DFT results

Calculations on monoclinic Ag2AuSb4 (C2/m, no. 12) with optB88-vdW (remark: doubtful: it includes the strain energy of another functional's geometry) yield a ΔE_f of 0.12 eV per atom. With HSE, we obtain for orthorhombic Sr2ZnAsSb (Cmc21, no. 36) a ΔE_f of -1.03 eV per atom. As measured, HfSi (Pnma) has a formation enthalpy of -142 kJ/mol, or -0.737 eV/atom (298 K). With r2SCAN+rVV10, we obtain for orthorhombic HfSi (Cmmm, no. 65) (remark: doubtful: it includes the strain energy of another functional's geometry) a ΔE_f of -0.47 eV per atom. Calculations on orthorhombic Al3BAs3Sb (Amm2, no. 38) with OFR2 yield a ΔE_f of -0.25 eV per atom. Calculations on monoclinic Na2HgSnSSe3 (Cm, no. 8) with PET-OMAD-S (machine-learned potential) yield a ΔE_f of -0.60 eV per atom. With PET-OMat-S (machine-learned potential), we obtain for tetragonal Ta2Co3NiSi4 (P-4m2, no. 115) a ΔE_f of -0.49 eV per atom. Calculations on orthorhombic C2H6Cl5TaS (Cmc21, no. 36) with DFT-LDA (remark: doubtful: it includes the strain energy of another functional's geometry) yield a ΔE_f of -0.79 eV per atom. Calculations on trigonal SnMo3S2Se6 (P3m1, no. 156) with rev-vdW-DF2 yield a ΔE_f of -0.54 eV per atom. With HSE, we obtain for orthorhombic Ba2ZnBi2 (Ibam, no. 72) (remark: doubtful: it includes the strain energy of another functional's geometry) a ΔE_f of -0.91 eV per atom. Calculations on Mn2Fe5Pd3 (P2/m) with r²SCAN (remark: doubtful: it includes the strain energy of another functional's geometry) yield a ΔE_f of 0.09 eV per atom. With HSE, we obtain for Li8Pb (I4/mmm) (remark: doubtful: it includes the strain energy of another functional's geometry) a ΔE_f of -0.16 eV per atom. Calculations on TlAsH4 (C2) with WC (remark: doubtful: it includes the strain energy of another functional's geometry) yield a ΔE_f of 0.29 eV per atom. Calculations on trigonal VMnGaC (P-3m1, no. 164) with r²SCAN yield a ΔE_f of -0.42 eV per atom. With r²SCAN, we obtain for orthorhombic Zn6Te5Se (I222, no. 23) a ΔE_f of -0.44 eV per atom. Calculations on tetragonal SrCu2O4 (I41/a, no. 88) with vdW-DF-cx (remark: doubtful: it includes the strain energy of another functional's geometry) yield a ΔE_f of -1.47 eV per atom. With r2SCAN+D3(BJ), we obtain for trigonal W2MoS2Se4 (P3m1, no. 156) a ΔE_f of -0.76 eV per atom.